Simulation summary

crystal  method  remark  interfacial work of separation [J m-2]
NbC(100)/AlN(10-10) junction  r2SCAN+rVV10  this method failed a lab check: work of separation  1.71